Calculated properties

## pristine Cu(111) slab, band of the rock of CH3 bonded to Si (mixed with the antisymmetric Si-C stretch of CH3 bonded to Si; the 2nd highest in wavenumber of 3 such; 2 modes per cell) at the reacting site after the step SiMe3(NMe2) → SiMe3* + NMe2*, in-plane cell area of 0.9 nm²
r²SCAN+rVV10 results
remark: such values missed their lab check in r2SCAN+rVV10; the product may have lower forms
intensity-weighted mean harmonic frequency: 724 cm-1
harmonic freq. (deuterated, H → D): 564 cm-1

## OH-terminated α-cristobalite SiO2(101) with 4.9 single Si-OH groups per nm², band of the C-C stretch of CH bonded to two C and Ru (the lower in wavenumber of 2 such; one mode per cell) at the reacting site before the step O-Ru(C5H5)* + H2O + H2O → O-Ru(OH)* + CpH + H2O (earlier: RuCp2 binds at O-H and loses Cp as CpH), in-plane cell area of 1.6 nm²
rev-vdW-DF2 results
remark: such values missed their lab check in r2SCAN+rVV10
harmonic vibrational frequency: 1095 cm-1

## pristine Rh(111) slab, band of the up-and-down vibration of H bonded to three Rh (4 modes per cell) at the reacting site after the step SiH3* → SiH2* + H* (earlier: SiH4 dissociates at its bond to H), in-plane cell area of 1.0 nm²
DFT-PBEsol results
remark: such values missed their lab check in r2SCAN+rVV10; two H had left the Si atom beforehand, which the equation doesn't show; the product may have lower forms
intensity-weighted mean harmonic frequency: 1171 cm-1

## amorphous HfO2 surface model (OH coverage = 6.7 nm⁻²), band of the bend of OH bonded to Hf (one mode per cell) at the reacting site before the step O-H* + HfCl4 → O-HfCl3* + HCl, in-plane cell area of 1.2 nm²
DFT-PBEsol results
remark: such values missed their lab check in r2SCAN+rVV10; one small patch, and a learned potential made the glass
harmonic vibrational frequency: 833 cm-1

## β-Si3N4(0001) functionalized with NH2 at 6.0/nm² and NH at 6.0/nm², band of the N-N stretch of NH2 bonded to N (one mode per cell) at the reacting site after the step N-MoF5* + N2H4 → N-MoF4(NHNH2)* + HF (earlier: MoF6 binds at N-H and loses F as HF; one surface proton had also moved), in-plane cell area of 1.5 nm²
rev-vdW-DF2 results
remark: such values missed their lab check in r2SCAN+rVV10; the product may have lower forms
harmonic vibrational frequency: 1173 cm-1

## 4H-silicon carbide (space group No. 186), Si-site Mg complexed with Si-site As, 4H polytype, charge -1, C1 symmetry, local vibrational mode: the highest of 5, mostly of atoms other than the defect's Mg
HSE06 at r²SCAN's lattice results
remark: the structure may be metastable in r2SCAN; may lie within the host's longitudinal optical band
harmonic frequency: 977 cm-1

## Si(111):H with one H on every atop site, band of the skeletal bend at Mo bonded to Cl, two O and Si (mixed with the motion of the slab's own bonds; one mode per cell) at the reacting site after the step Si-H* + MoO2Cl2 → Si-MoO2Cl* + HCl, in-plane cell area of 1.2 nm²
DFT-PBEsol results
remark: the product may have lower forms; less sure, as it couples to atoms that were held
harmonic vibrational frequency: 313 cm-1

## Si0.5Ge0.5(100), with OH on each dimer's Si and H on its Ge, on alternate sides of the row, band of the Ge-H stretch of GeH bonded to three Si (one mode per cell) at the reacting site after the step O-H* + MoO2Cl2 → O-MoO2Cl* + HCl, 1.2 nm² cell
rev-vdW-DF2 results
remark: one random arrangement of the alloy; the product may have lower forms
harmonic vibrational frequency: 2005 cm-1

## α-Al2O3(0001) (hydroxylated, bridging OH: 15.3 nm⁻²), band of the bend of OH bonded to two Al and Ru (the higher in wavenumber of 2 such; one mode per cell) at the reacting site after the step Ru(chd)(CO)3 → Ru(chd)(CO)2* + CO (chd = 1,3-cyclohexadiene), in-plane cell area of 1.4 nm²
DFT-PBEsol results
remark: such values missed their lab check in r2SCAN+rVV10; the product may have lower forms
harmonic vibrational frequency: 1104 cm-1

## bare Mo(110), band of the antisymmetric stretch of H bonded to B and Mo (mixed with the symmetric stretch of H bonded to B and Mo; one mode per cell) at the reacting site after the step BH3 → BH2* + H*, 1.1 nm² cell
r²SCAN+rVV10 results
remark: such values missed their lab check in r2SCAN+rVV10; the product may have lower forms
harmonic vibrational frequency: 1077 cm-1
harmonic freq. (deuterated, H → D): 796 cm-1

## amorphous InGaZnO4 surface model (OH coverage = 6.9 nm⁻²), band of the antisymmetric Si-Cl stretch of Cl bonded to Si (3 modes per cell) at the reacting site after the step O-H* + Si2Cl6 → O-Si(SiCl3)Cl2* + HCl (SiCl3 = trichlorosilyl), in-plane cell area of 1.2 nm²
DFT-PBEsol results
remark: such values missed their lab check in r2SCAN+rVV10; one small patch, and a learned potential made the glass; the product may have lower forms
intensity-weighted mean harmonic frequency: 552 cm-1

## hydroxylated (-111) surface of monoclinic ZrO2 with 4.5 bridging OH groups per nm², band of the Hf-O stretch of O bonded to Hf and three Zr (mixed with the Zr-O stretch of O bonded to Hf and three Zr; Zr-O stretch of O bonded to Hf and Zr; one mode per cell) at the reacting site before the step O-HfCl3* + H2O → O-HfCl2(OH)* + HCl (earlier: HfCl4 binds at O-H and loses Cl as HCl), in-plane cell area of 1.3 nm²
rev-vdW-DF2 results
remark: such values missed their lab check in r2SCAN+rVV10; less sure, as it couples to atoms that were held
harmonic vibrational frequency: 514 cm-1

## cadmium telluride, Te-site P complexed with Te-site P, charge +2, C1 symmetry, local vibrational mode: the highest of 7 found about its light atoms, shared by the defect's P and P
PBEsol at r²SCAN's lattice results
harmonic frequency calculated in the 64-atom host supercell with one k-point: 419 cm-1

## Ru(0001) with 0.25 ML of O in hcp hollows, (2×2), band of the Si-O stretch of O bonded to three Ru and Si (mixed with the symmetric Ru-O stretch of O bonded to three Ru and Si; one mode per cell) at the reacting site after the step SiMe3(NMe2) → SiMe3* + NMe2*, in-plane cell area of 1.0 nm²
r²SCAN+rVV10 results
remark: such values missed their lab check in r2SCAN+rVV10; the product may have lower forms
harmonic vibrational frequency: 820 cm-1

## MgO (space group Fm-3m), N on O's site next to Na on Mg's site, charge +4, Cs symmetry, local vibrational mode: the highest of 3
PBEsol at r²SCAN's lattice results
remark: its lab check passed, but had no case like this
harmonic frequency: 946 cm-1

## pristine Au(111) slab, band of the antisymmetric C-H stretch of CH3 bonded to N (4 modes per cell) at the reacting site after the step SiMe3(NMe2) → SiMe3* + NMe2*, in-plane cell area of 1.2 nm²
rev-vdW-DF2 results
remark: such values missed their lab check in r2SCAN+rVV10; the real surface's full reconstruction is left out; the product may have lower forms
intensity-weighted mean harmonic frequency: 2930 cm-1

## 2H-tungsten disulfide (space group No. 194), S-site C, 2H polytype, at the measured lattice, charge -1, C3v symmetry, local vibrational mode: the highest of 2, 2-fold degenerate
RPBE results
harmonic frequency: 623 cm-1

## gallium nitride, Ga-site In complexed with Ga-site B, charge 0, C1 symmetry, local vibrational mode: the highest of 7 found about its light atoms
HSE06 at r²SCAN's lattice results
remark: the defect has a further local mode, which wasn't calculated; may lie within the host's longitudinal optical band
harmonic frequency: 800 cm-1

## zircon (ZrSiO4), Si-site P complexed with O-site N, charge +1, Cs symmetry, local vibrational mode: the only one
DFT-r2SCAN results
remark: its lab check passed, but had no case like this; may lie within the host's longitudinal optical band
harmonic frequency: 1124 cm-1
harmonic frequency ω with nitrogen-15 substituted for the defect's nitrogen-14 atom: 1123 cm-1

## gallium arsenide, As-site O complexed with Ga-site Mg, charge 0, Cs symmetry, local vibrational mode: the 3rd highest of 4, shared by the defect's Mg and O
HSE06 at r²SCAN's lattice results
harmonic frequency calculated in the 64-atom host supercell with one k-point: 335 cm-1

## aluminum nitride, Al-site Y complexed with Al-site B, charge 0, Cs symmetry, local vibrational mode: the 3rd highest of 3, mostly of atoms other than the defect's B, in a phonon gap
RPBE at r²SCAN's lattice results
remark: its lab check passed, but had no case like this
harmonic frequency: 603 cm-1

## cubic Y2O3 (space group Ia-3), Ge on Y's site next to interstitial H, charge +2, C1 symmetry, local vibrational mode: the 3rd highest of 3 found about its light atoms, a bend or wag of H across its bond to O
RPBE at r²SCAN's lattice results
harmonic frequency: 888 cm-1